r2SCAN+rVV10 gives zb-ZnO:Na,Y with Na on 8.33% and Y on 8.33% of cation sites (relaxed lattice parameters and positions (zero stress), one Zn40Na4Y4O48 SQS, no configurational averaging) a mean Bader charge on Zn atoms of 1.27 e, a mean Bader charge on Y atoms of 2.14 e, a mean Bader charge on Na atoms of 0.86 e and a mean Bader charge on O atoms of -1.31 e.

r2SCAN+rVV10 predicts that wurtzite ZnO doped with In (8.33% of cation sites), charge-compensated by cation vacancies (4.17% of cation sites) (relaxed lattice parameters and positions (zero stress), one Zn42In4O48 SQS, no configurational averaging) has a mean Bader charge on Zn atoms of 1.29 e, a mean Bader charge on In atoms of 1.86 e and a mean Bader charge on O atoms of -1.28 e.